Relaxed structures from a DFT study of Cr on Si's site at the Si core of the 90° Shockley partial in SiC (F-43m)

They can include metastable forms and reference structures, such as a clean host or a free molecule. Learned potentials proposed many of the starting structures, and made any amorphous part.

The defect in the dipole's cell (C288CrSi287, net moment 2 μB), relaxed in r2SCAN:
576
Lattice="15.0888 -15.1411 0.0158 16.9147 15.1411 -0.0209 0 0 12.3218" pbc="T T T"
C 8.443 -7.881 0.013
Si 15.609 -7.255 0.005
C 15.645 -5.364 0.006
C 20.927 -5.382 0.007
Si 22.7 -4.787 0.023
Si 6.603 -4.698 0.009
Si 17.432 -4.735 0.004
C 22.752 -2.901 0.024
C 27.845 -2.916 0.006
C 6.534 -2.809 0.004
C 12.192 -2.822 0.002
C 17.537 -2.845 0.002
Si 2.878 -2.193 0.003
Si 14.031 -2.197 0.004
C 2.623 -0.305 0.017
C 14.289 -0.313 0.004
Si 6.072 0.364 0.022
C 16.277 2.211 0
C 27.268 2.158 0.002
C 11.08 2.351 0.003
Si 18.079 2.843 -0.005
Si 12.83 2.901 0.006
C 18.154 4.733 0.001
C 23.549 4.683 0.027
C 12.87 4.767 0.009
Si 25.351 5.331 0.002
Si 9.347 5.392 -0.007
Si 14.632 5.38 0.005
Si 19.95 5.355 0.004
C 9.341 7.245 0
C 14.638 7.257 0.006
C 19.967 7.253 0
Si 11.105 7.854 0.021
Si 16.402 7.889 -0.001
Si 21.756 7.888 0.004
C 11.082 9.716 0.048
C 16.364 9.776 -0.006
C 21.732 9.79 -0.007
Si 12.828 10.356 0.005
Si 18.129 10.411 -0.01
Si 10.915 0.507 0.147
Si 23.544 2.756 0.064
Si 24.522 -2.323 0.17
C 25.055 -0.499 0.605
Si 8.825 0.512 1.198
C 26.59 -0.493 1.313
C 13.052 -12.935 1.542
Si 14.815 -12.295 1.545
C 14.738 -10.406 1.546
C 20.031 -10.364 1.531
Si 11.131 -9.803 1.549
Si 16.507 -9.771 1.545
C 11.13 -7.886 1.545
C 16.491 -7.884 1.545
C 21.776 -7.879 1.541
Si 12.93 -7.253 1.547
Si 18.262 -7.251 1.544
C 12.966 -5.351 1.548
C 18.292 -5.369 1.545
C 7.552 -5.3 1.545
Si 20.067 -4.754 1.547
Si 9.369 -4.663 1.51
Si 14.772 -4.729 1.547
C 20.149 -2.869 1.541
C 3.826 -2.812 1.549
C 14.877 -2.836 1.55
C 9.415 -2.736 1.455
Si 11.339 -2.151 1.531
Si 16.695 -2.204 1.541
C 22.17 -0.382 1.489
C 16.933 -0.318 1.528
Si 18.759 0.311 1.5
Si 30.173 0.312 1.505
C 3.262 2.23 1.528
C 13.651 2.22 1.546
C 18.96 2.199 1.529
C 8.453 2.325 1.479
Si 26.269 2.727 1.549
Si 20.794 2.804 1.533
Si 4.984 2.907 1.516
Si 15.427 2.851 1.544
Si 10.204 2.951 1.533
C 15.497 4.737 1.544
C 20.846 4.709 1.542
C 26.244 4.667 1.536
C 10.222 4.799 1.543
Si 6.697 5.406 1.512
Si 11.992 5.383 1.548
Si 17.276 5.369 1.541
C 17.291 7.26 1.54
C 22.668 7.252 1.547
Si 13.749 7.874 1.548
Si 19.072 7.892 1.539
C 13.714 9.751 1.548
C 19.042 9.788 1.533
Si 15.463 10.396 1.534
Si 20.822 10.432 1.531
C 15.371 12.282 1.52
Si 17.11 12.931 1.518
C 16.887 14.822 1.509
Si 23.547 -7.292 1.553
Si 7.545 -7.232 1.557
C 23.542 -5.444 1.56
Si 25.292 -4.837 1.626
Si 21.923 -2.273 1.554
Si 26.965 -2.328 1.553
Si 5.612 -2.141 1.561
C 5.336 -0.255 1.607
C 11.758 -0.3 1.595
Si 3.483 0.344 1.554
Si 13.501 0.329 1.563
Si 22.654 5.328 1.566
C 11.99 7.245 1.558
C 25.263 -2.994 1.715
C 24.383 2.107 1.655
Si 23.919 0.232 1.868
C 9.102 -0.278 2.909
Si 8.604 -2.104 3.025
C 29.276 -0.336 3.005
Si 21.339 0.268 3.019
Si 27.4 0.265 2.96
Si 7.579 2.953 3.021
C 7.58 4.806 3.047
C 15.714 -12.926 3.084
Si 17.464 -12.286 3.087
C 12.05 -10.421 3.086
C 17.395 -10.402 3.085
Si 13.834 -9.782 3.085
Si 19.149 -9.759 3.081
C 8.443 -7.886 3.093
C 13.823 -7.886 3.085
C 19.132 -7.887 3.084
Si 15.608 -7.256 3.085
Si 20.895 -7.273 3.083
Si 10.237 -7.232 3.083
C 15.645 -5.366 3.086
C 20.903 -5.416 3.087
C 10.258 -5.304 3.072
Si 22.669 -4.845 3.093
Si 12.081 -4.704 3.088
Si 17.431 -4.736 3.085
Si 6.653 -4.639 3.089
C 22.675 -3.019 3.09
C 27.848 -2.903 3.1
C 12.165 -2.805 3.1
C 17.534 -2.848 3.082
C 6.648 -2.67 3.084
Si 2.865 -2.197 3.081
Si 14.024 -2.191 3.094
Si 19.324 -2.224 3.079
C 2.618 -0.307 3.073
C 14.295 -0.307 3.116
C 19.544 -0.336 3.058
Si 0.819 0.323 3.062
Si 10.871 0.347 3.101
Si 16.103 0.324 3.089
C 11.018 2.238 3.067
C 16.286 2.212 3.081
C 21.657 2.156 3.096
C 27.243 2.164 3.062
C 5.824 2.356 3.065
Si 18.087 2.841 3.075
Si 29.032 2.82 3.057
Si 12.792 2.856 3.081
C 12.848 4.736 3.086
C 18.159 4.735 3.079
C 23.546 4.681 3.127
Si 25.352 5.327 3.084
Si 9.343 5.402 3.078
Si 14.619 5.363 3.084
Si 19.957 5.358 3.081
C 14.629 7.245 3.086
C 9.339 7.254 3.085
C 19.977 7.264 3.078
Si 11.108 7.848 3.104
Si 16.396 7.883 3.08
Si 21.772 7.905 3.082
C 11.091 9.7 3.13
C 16.36 9.77 3.075
C 21.763 9.829 3.071
Si 12.827 10.359 3.094
Si 18.124 10.407 3.07
C 18.025 12.295 3.059
Si 14.464 12.917 3.052
Si 6.016 0.506 3.197
Si 23.532 2.757 3.184
Si 24.356 -2.348 3.267
C 23.843 -0.513 3.731
Si 8.107 0.514 4.25
C 22.303 -0.502 4.405
C 26.733 -0.38 4.545
C 13.037 -12.938 4.618
Si 14.808 -12.301 4.623
C 14.734 -10.409 4.626
C 20.029 -10.363 4.629
Si 11.15 -9.781 4.628
Si 16.504 -9.775 4.626
C 11.14 -7.873 4.623
C 16.488 -7.888 4.626
C 21.778 -7.879 4.624
Si 18.259 -7.256 4.624
Si 23.547 -7.283 4.64
Si 7.544 -7.234 4.633
Si 12.935 -7.248 4.625
C 12.971 -5.351 4.624
C 18.287 -5.377 4.626
C 23.544 -5.428 4.646
C 7.551 -5.306 4.627
Si 20.06 -4.768 4.625
Si 9.364 -4.665 4.623
Si 14.775 -4.73 4.626
C 20.135 -2.893 4.623
C 3.806 -2.832 4.616
C 14.884 -2.84 4.628
C 9.403 -2.737 4.622
Si 21.906 -2.329 4.612
Si 26.959 -2.272 4.63
Si 16.697 -2.205 4.624
Si 5.574 -2.146 4.613
C 5.157 -0.284 4.639
C 16.935 -0.319 4.625
Si 3.413 0.334 4.63
Si 18.74 0.314 4.605
Si 30.149 0.309 4.564
C 3.253 2.229 4.615
C 13.636 2.221 4.626
C 18.948 2.204 4.618
C 8.439 2.323 4.554
Si 15.423 2.846 4.62
Si 20.775 2.819 4.621
Si 26.339 2.807 4.635
Si 4.977 2.911 4.615
Si 10.194 2.902 4.603
C 15.493 4.734 4.623
C 20.839 4.719 4.626
C 26.279 4.711 4.62
C 10.216 4.768 4.612
Si 22.647 5.34 4.647
Si 6.698 5.402 4.597
Si 11.984 5.371 4.628
Si 17.274 5.365 4.62
C 11.987 7.236 4.64
C 17.289 7.255 4.619
C 22.664 7.257 4.627
Si 13.747 7.867 4.627
Si 19.069 7.886 4.618
C 13.715 9.741 4.627
C 19.036 9.779 4.61
Si 15.461 10.396 4.614
Si 20.814 10.421 4.609
C 15.367 12.285 4.598
Si 17.107 12.931 4.596
C 16.882 14.824 4.574
Si 25.3 -4.826 4.684
C 25.277 -2.974 4.739
Si 11.294 -2.154 4.655
C 11.576 -0.269 4.704
Si 13.435 0.34 4.654
C 24.557 2.142 4.74
Si 24.988 0.259 4.953
C 7.817 -0.286 5.952
Si 21.512 0.259 6.049
Si 8.316 -2.139 6.09
C 19.632 -0.339 6.104
C 29.36 -0.339 6.122
Si 27.566 0.263 6.079
Si 6.039 0.353 6.132
C 21.689 2.157 6.138
C 5.873 2.252 6.133
Si 7.585 2.935 6.103
C 7.578 4.79 6.13
Si 18.125 10.407 6.15
C 18.026 12.296 6.14
Si 14.47 12.907 6.14
C 15.707 -12.927 6.165
Si 17.458 -12.287 6.166
C 12.054 -10.414 6.169
C 17.395 -10.399 6.166
Si 13.837 -9.778 6.168
Si 19.149 -9.747 6.164
C 8.443 -7.881 6.175
C 13.823 -7.883 6.167
C 19.138 -7.872 6.166
Si 15.608 -7.255 6.167
Si 20.907 -7.257 6.165
Si 10.241 -7.239 6.164
C 15.645 -5.364 6.168
C 20.927 -5.383 6.169
C 10.27 -5.326 6.152
Si 22.7 -4.787 6.185
Si 6.601 -4.701 6.163
Si 12.089 -4.714 6.165
Si 17.432 -4.735 6.166
C 22.752 -2.901 6.185
C 27.845 -2.917 6.167
C 6.526 -2.814 6.15
C 12.191 -2.822 6.167
C 17.537 -2.846 6.164
Si 2.869 -2.198 6.163
Si 14.03 -2.197 6.168
Si 19.336 -2.222 6.155
C 2.599 -0.311 6.172
C 14.285 -0.314 6.173
Si 0.802 0.32 6.153
Si 16.088 0.322 6.157
C 16.276 2.211 6.162
C 27.268 2.158 6.164
C 11.069 2.344 6.159
Si 18.078 2.842 6.157
Si 23.544 2.756 6.225
Si 29.044 2.83 6.151
Si 12.822 2.898 6.165
C 18.153 4.732 6.162
C 23.549 4.682 6.188
C 12.866 4.764 6.169
Si 25.351 5.331 6.163
Si 9.344 5.387 6.151
Si 14.629 5.377 6.165
Si 19.949 5.353 6.165
C 9.34 7.242 6.16
C 14.635 7.255 6.167
C 19.966 7.251 6.161
Si 11.104 7.852 6.182
Si 16.4 7.887 6.16
Si 21.755 7.886 6.164
C 11.081 9.715 6.208
C 16.361 9.773 6.155
C 21.73 9.786 6.152
Si 12.827 10.355 6.166
Si 24.522 -2.324 6.331
Si 10.902 0.5 6.304
C 25.056 -0.5 6.766
Si 8.789 0.51 7.326
C 26.59 -0.493 7.475
C 9.402 -2.724 7.616
C 8.45 2.325 7.627
C 13.052 -12.935 7.704
Si 14.815 -12.296 7.707
C 14.739 -10.406 7.707
C 20.034 -10.376 7.692
Si 11.131 -9.803 7.711
Si 16.507 -9.773 7.707
C 11.13 -7.885 7.707
C 16.492 -7.886 7.706
C 21.777 -7.886 7.702
Si 12.93 -7.253 7.708
Si 18.263 -7.253 7.706
Si 23.546 -7.295 7.714
Si 7.544 -7.232 7.717
C 12.966 -5.352 7.71
C 18.292 -5.371 7.706
C 23.542 -5.446 7.721
C 7.549 -5.297 7.704
Si 20.067 -4.755 7.708
Si 9.365 -4.657 7.67
Si 14.772 -4.73 7.709
C 20.149 -2.87 7.702
C 3.815 -2.826 7.707
C 14.877 -2.837 7.712
Si 21.924 -2.273 7.715
Si 26.965 -2.329 7.714
Si 5.596 -2.157 7.693
Si 11.33 -2.15 7.694
Si 16.695 -2.205 7.703
C 22.17 -0.382 7.65
C 5.277 -0.308 7.652
C 16.933 -0.319 7.69
Si 3.468 0.337 7.701
Si 13.486 0.33 7.728
Si 18.759 0.31 7.661
Si 30.173 0.312 7.668
C 3.26 2.225 7.686
C 13.643 2.22 7.707
C 18.959 2.199 7.69
Si 26.269 2.727 7.711
Si 15.422 2.849 7.704
Si 20.794 2.804 7.694
Si 4.987 2.889 7.672
Si 10.2 2.95 7.689
C 15.494 4.736 7.705
C 20.846 4.709 7.703
C 26.244 4.667 7.698
C 10.221 4.798 7.702
Si 22.654 5.328 7.726
Si 6.7 5.396 7.675
Si 11.99 5.382 7.708
Si 17.274 5.367 7.702
C 11.989 7.244 7.719
C 17.289 7.257 7.701
C 22.667 7.252 7.707
Si 13.748 7.873 7.708
Si 19.069 7.888 7.699
C 13.713 9.75 7.709
C 19.037 9.782 7.693
Si 15.462 10.395 7.696
Si 20.816 10.424 7.69
C 15.37 12.28 7.682
Si 17.109 12.93 7.679
C 16.886 14.821 7.673
Si 25.291 -4.838 7.787
C 11.732 -0.295 7.764
C 24.383 2.107 7.816
C 25.263 -2.995 7.876
Si 23.919 0.232 8.029
C 9.021 -0.259 9.073
Si 27.401 0.265 9.122
C 15.717 -12.927 9.245
Si 17.467 -12.288 9.247
C 12.051 -10.422 9.247
C 17.397 -10.404 9.246
Si 13.835 -9.782 9.246
Si 19.153 -9.767 9.243
C 13.824 -7.887 9.246
C 19.133 -7.892 9.245
Si 15.608 -7.257 9.246
Si 20.896 -7.277 9.243
Si 10.236 -7.23 9.243
C 15.646 -5.367 9.246
C 20.904 -5.418 9.248
C 10.255 -5.3 9.232
Si 12.08 -4.703 9.249
Si 17.432 -4.736 9.245
Si 6.649 -4.64 9.247
C 17.534 -2.849 9.243
C 6.638 -2.663 9.238
Si 2.869 -2.2 9.242
Si 19.325 -2.225 9.24
Si 8.582 -2.1 9.187
C 2.626 -0.309 9.239
C 19.545 -0.336 9.219
C 29.278 -0.336 9.168
Si 0.824 0.322 9.226
Si 16.1 0.323 9.249
Si 21.339 0.268 9.18
C 11.009 2.244 9.229
C 16.283 2.211 9.241
C 27.243 2.164 9.223
C 5.845 2.361 9.23
Si 18.085 2.84 9.235
Si 29.033 2.819 9.218
Si 7.594 2.933 9.19
Si 12.787 2.856 9.241
C 12.846 4.737 9.247
C 18.158 4.734 9.239
C 7.587 4.797 9.209
Si 25.352 5.328 9.245
Si 9.346 5.401 9.239
Si 14.618 5.363 9.244
Si 19.956 5.357 9.242
C 14.629 7.245 9.247
C 9.34 7.254 9.246
C 19.976 7.263 9.239
Si 16.396 7.882 9.241
Si 21.771 7.903 9.243
C 16.36 9.77 9.236
C 21.76 9.827 9.232
Si 18.124 10.406 9.231
C 18.026 12.295 9.221
Si 14.465 12.917 9.214
C 8.442 -7.884 9.254
Si 22.669 -4.847 9.254
C 22.675 -3.02 9.251
C 27.848 -2.902 9.262
C 12.162 -2.804 9.26
Si 14.021 -2.191 9.254
C 14.289 -0.308 9.276
Cr 5.991 0.44 9.311
Si 10.832 0.358 9.263
C 21.658 2.156 9.257
Si 23.532 2.757 9.345
C 23.546 4.681 9.288
Si 11.108 7.848 9.265
C 11.091 9.7 9.291
Si 12.827 10.359 9.255
Si 24.356 -2.348 9.428
C 23.843 -0.514 9.892
Si 8.097 0.537 10.486
C 22.303 -0.503 10.566
C 26.733 -0.38 10.706
Si 30.153 0.309 10.727
C 8.458 2.34 10.739
C 16.889 14.824 10.739
C 13.039 -12.938 10.78
Si 14.81 -12.301 10.784
C 14.735 -10.41 10.787
C 20.033 -10.37 10.792
Si 11.15 -9.78 10.788
Si 16.505 -9.776 10.786
C 11.14 -7.872 10.782
C 16.489 -7.889 10.786
C 21.779 -7.882 10.784
Si 18.26 -7.257 10.784
Si 23.547 -7.283 10.801
Si 7.543 -7.232 10.794
Si 12.935 -7.248 10.785
C 12.971 -5.352 10.783
C 18.287 -5.377 10.786
C 23.544 -5.429 10.807
C 7.548 -5.3 10.788
Si 20.061 -4.768 10.785
Si 25.301 -4.826 10.845
Si 9.363 -4.661 10.783
Si 14.775 -4.73 10.786
C 20.135 -2.894 10.783
C 3.812 -2.83 10.779
C 14.884 -2.841 10.787
C 9.397 -2.73 10.781
Si 21.906 -2.33 10.773
Si 26.959 -2.272 10.791
Si 5.586 -2.154 10.791
Si 11.29 -2.152 10.814
Si 16.697 -2.205 10.784
C 16.936 -0.319 10.783
Si 3.435 0.342 10.79
Si 13.428 0.342 10.81
Si 18.74 0.314 10.765
C 3.259 2.231 10.778
C 13.634 2.223 10.785
C 18.948 2.204 10.779
Si 15.422 2.847 10.78
Si 20.774 2.819 10.782
Si 26.339 2.807 10.796
Si 4.988 2.897 10.782
Si 10.207 2.914 10.775
C 15.493 4.735 10.784
C 20.839 4.72 10.787
C 26.279 4.712 10.78
C 10.222 4.776 10.776
Si 22.647 5.34 10.808
Si 6.702 5.398 10.757
Si 11.988 5.375 10.791
Si 17.275 5.365 10.78
C 11.989 7.24 10.801
C 17.29 7.256 10.78
C 22.664 7.259 10.789
Si 13.749 7.869 10.789
Si 19.07 7.887 10.779
C 13.717 9.743 10.788
C 19.038 9.781 10.771
Si 15.463 10.397 10.775
Si 20.816 10.421 10.771
C 15.37 12.287 10.76
Si 17.111 12.932 10.758
C 25.277 -2.974 10.9
C 5.183 -0.306 10.878
C 11.559 -0.266 10.858
C 24.557 2.142 10.901
Si 24.988 0.259 11.113
C 7.841 -0.289 12.177
Si 21.512 0.259 12.21
Si 27.567 0.264 12.239
C 15.711 -12.926 12.326
Si 17.461 -12.285 12.329
C 12.054 -10.414 12.329
C 17.396 -10.398 12.327
Si 13.837 -9.778 12.329
Si 19.15 -9.745 12.323
C 13.823 -7.883 12.327
C 19.138 -7.871 12.325
Si 20.907 -7.255 12.324
Si 10.241 -7.239 12.323
C 10.271 -5.327 12.311
Si 12.09 -4.714 12.323
Si 19.336 -2.222 12.315
Si 8.326 -2.139 12.268
C 19.632 -0.339 12.265
C 29.36 -0.339 12.282
Si 0.814 0.322 12.316
Si 16.09 0.323 12.314
C 21.689 2.157 12.298
C 5.881 2.259 12.313
Si 29.044 2.83 12.312
Si 7.593 2.945 12.279
C 7.581 4.797 12.297
C 18.033 12.3 12.302
Si 14.471 12.908 12.301
